Simulation summary

Formula & Space group & Functional & CIELAB lightness L* & a* coordinate in CIELAB color space & b* coordinate in CIELAB colour space & CIELAB chroma C* \\
\hline
BaAg2Cl6 & Immm & r2SCAN+rVV10 & 53 & -6 & 14 & 15 \\
PuBr2 & P-3m1 & r2SCAN+rVV10 & 40 & 11 & 5 & 12 \\